Calculated properties

At the r2SCAN+rVV10 level, CuBeGaSe₃ [Cm] shows a crystal density of 5.26 g/cm³, a formation energy ΔEcp relative to the most competing phases of 25 meV per atom and an atomisation energy per atom of 3.86 eV/atom. According to DFT (r2SCAN), Ac₂Hg₂Sn₃ [Cmmm] has a crystal density of 9.43 g/cm³, an atomisation energy per atom of 3.07 eV/atom and a DOS at the Fermi level of 0.39 per eV per atom. According to rev-vdW-DF2, Sr₂PdGa [R3m] has a crystal density of 4.40 g/cm³, a formation energy ΔEcp relative to the most competing phases of 35 meV per atom and a DOS at the Fermi level of 0.89 per eV per atom. According to DFT (r2SCAN), BiRhTe [P2₁3] has a crystal density of 10.31 g/cm³, a formation energy ΔEcp relative to the most competing phases of -73 meV per atom and an atomisation energy per atom of 3.75 eV/atom. Measurements on BiRhTe (pyrite type) find a density of 10.61 g/cm³ (298 K, X-ray density). At the DFT (r2SCAN) level, ZnGa₂GeN₄ [I-42m] shows a crystal density of 6.07 g/cm³, a formation energy ΔEcp relative to the most competing phases of 6 meV per atom and an atomisation energy per atom of 4.23 eV/atom. At the r2SCAN+rVV10 level, Ca3SbN [P63/mmc] shows a crystal density of 3.68 g/cm³, a formation energy ΔEcp relative to the most competing phases of 24 meV per atom and an atomisation energy per atom of 4.16 eV/atom. At the DFT (r2SCAN) level, Y₅Pb₃ [P6₃/mcm] shows a crystal density of 7.52 g/cm³, a formation energy ΔEcp relative to the most competing phases of -73 meV per atom, an atomisation energy per atom of 4.38 eV/atom and a DOS at the Fermi level of 0.49 per eV per atom. According to DFT (r2SCAN), stannite Cu₂ZnGeS₄ [I-42m] has a crystal density of 4.39 g/cm³ and a formation energy ΔEcp relative to the most competing phases of 0 meV per atom. In experiments on Cu2ZnGeS4 (I-42m), the density is 4.354 g/cm³ (stannite, 300 K, X-ray). At the optB86b-vdW level, Y3C [Immm] shows a crystal density of 4.65 g/cm³, a formation energy ΔEcp relative to the most competing phases of 57 meV per atom and a DOS at the Fermi level of 1.38 per eV per atom. According to DFT (r2SCAN), CeFe₂Ga₈ [Pbam] has a crystal density of 7.46 g/cm³, a formation energy ΔEcp relative to the most competing phases of -1 meV per atom, an atomisation energy per atom of 3.57 eV/atom and a DOS at the Fermi level of 0.36 per eV per atom. According to r2SCAN+rVV10, Al₄SnSb₂Se [I-42m] has a crystal density of 4.08 g/cm³, a formation energy ΔEcp relative to the most competing phases of 72 meV per atom and an atomisation energy per atom of 3.60 eV/atom. At the DFT (r2SCAN) level, ZrMoAl [Imma] shows a crystal density of 6.63 g/cm³, a formation energy ΔEcp relative to the most competing phases of 28 meV per atom, an atomisation energy per atom of 5.33 eV/atom and a DOS at the Fermi level of 0.83 per eV per atom. According to r2SCAN+rVV10, RbGeIO6 [P312] has a crystal density of 4.56 g/cm³, a formation energy ΔEcp relative to the most competing phases of 28 meV per atom and an atomisation energy per atom of 3.81 eV/atom. At the r2SCAN+U level, MnFe₃Nb₈O₂₄ [P2] shows a crystal density of 5.36 g/cm³ and a formation energy ΔEcp relative to the most competing phases of 0 meV per atom. At the DFT (r2SCAN) level, h-ScRuSi shows a crystal density of 6.28 g/cm³, a formation energy ΔEcp relative to the most competing phases of -89 meV per atom, an atomisation energy per atom of 5.97 eV/atom and a DOS at the Fermi level of 0.21 per eV per atom. According to r2SCAN+rVV10, rock-salt PaN has a crystal density of 13.56 g/cm³, a formation energy ΔEcp relative to the most competing phases of -194 meV per atom, an atomisation energy per atom of 7.68 eV/atom and a DOS at the Fermi level of 0.54 per eV per atom. According to hybrid DFT (HSE06), LaInO [P4/nmm] has a crystal density of 6.02 g/cm³ and a formation energy ΔEcp relative to the most competing phases of 90 meV per atom. At the r2SCAN+rVV10 level, ZrCu4In [F-43m] shows a crystal density of 8.86 g/cm³, a formation energy ΔEcp relative to the most competing phases of 26 meV per atom, an atomisation energy per atom of 4.36 eV/atom and a DOS at the Fermi level of 0.52 per eV per atom. According to DFT (r2SCAN), Tm₃Cu₄Si₄ [Immm] has a crystal density of 8.19 g/cm³, a formation energy ΔEcp relative to the most competing phases of -11 meV per atom and a DOS at the Fermi level of 0.20 per eV per atom. At the DFT (r2SCAN) level, Zr₆Co₁₆Zn₇ [Fm-3m] shows a crystal density of 8.17 g/cm³, a formation energy ΔEcp relative to the most competing phases of 83 meV per atom, an atomisation energy per atom of 4.28 eV/atom and a DOS at the Fermi level of 0.69 per eV per atom. At the DFT (r2SCAN) level, Rb₂NiF₆ [Fm-3m] shows a crystal density of 3.84 g/cm³, a formation energy ΔEcp relative to the most competing phases of -119 meV per atom and an atomisation energy per atom of 3.77 eV/atom. According to DFT (r2SCAN), LaNi₅H₇ [Cmc2₁] has a crystal density of 6.84 g/cm³, an atomisation energy per atom of 3.60 eV/atom and a DOS at the Fermi level of 0.362 per eV per atom. At the DFT (r2SCAN) level, EuRuB₄ [Pbam] shows a crystal density of 7.85 g/cm³, a formation energy ΔEcp relative to the most competing phases of 33 meV per atom, an atomisation energy per atom of 6.02 eV/atom and a DOS at the Fermi level of 0.43 per eV per atom. According to DFT (r2SCAN), Sb3O4F [P2/c] has a crystal density of 5.64 g/cm³, a formation energy ΔEcp relative to the most competing phases of 15 meV per atom and an atomisation energy per atom of 4.06 eV/atom. At the DFT (r2SCAN) level, Fe₃Si [Pm-3m] shows a crystal density of 6.98 g/cm³, a formation energy ΔEcp relative to the most competing phases of 14 meV per atom, an atomisation energy per atom of 4.87 eV/atom and a DOS at the Fermi level of 0.48 per eV per atom. Experimentally, Fe3Si (D0_3, Fm-3m) has a density of 7.25 g/cm³ (from lattice parameters). According to r2SCAN+rVV10, Bi₄CdSe₇ [P-3m1] has a crystal density of 7.43 g/cm³, a formation energy ΔEcp relative to the most competing phases of 3 meV per atom and an atomisation energy per atom of 3.02 eV/atom. According to DFT (r2SCAN), LaThTe₆ [Amm2] has a crystal density of 7.16 g/cm³, a formation energy ΔEcp relative to the most competing phases of 15 meV per atom, an atomisation energy per atom of 4.12 eV/atom and a DOS at the Fermi level of 0.21 per eV per atom. At the DFT (r2SCAN) level, beta-USi₂ shows a crystal density of 8.77 g/cm³, a formation energy ΔEcp relative to the most competing phases of -31 meV per atom, an atomisation energy per atom of 5.36 eV/atom and a DOS at the Fermi level of 0.69 per eV per atom. As measured, it has a density of 9.25 g/cm³ (β, hexagonal, X-ray density). At the DFT (r2SCAN) level, HfTiO₄ [P2₁2₁2] shows a crystal density of 7.15 g/cm³, a formation energy ΔEcp relative to the most competing phases of 44 meV per atom and an atomisation energy per atom of 7.25 eV/atom. As measured, HfTiO4 (Pbcn) has a density of 7.21 g/cm³. According to DFT (r2SCAN), Li3LuP2 [P-3m1] has a crystal density of 4.62 g/cm³, a formation energy ΔEcp relative to the most competing phases of 7 meV per atom and an atomisation energy per atom of 3.76 eV/atom. At the DFT (r2SCAN) level, Mg₂Zr [C2/m] shows a crystal density of 3.47 g/cm³, a formation energy ΔEcp relative to the most competing phases of 23 meV per atom, an atomisation energy per atom of 3.03 eV/atom and a DOS at the Fermi level of 0.64 per eV per atom. At the r2SCAN+rVV10 level, Pb₃WO₆ [C2/c] shows a crystal density of 9.15 g/cm³, a formation energy ΔEcp relative to the most competing phases of 7 meV per atom and an atomisation energy per atom of 5.26 eV/atom.